First-principles data

With GW (G₀W₀@r2SCAN), we obtain for monoclinic Tm3ScS6 (C2/m) (remark: 4f levels left out) a calculated energy band gap of 3.02 eV.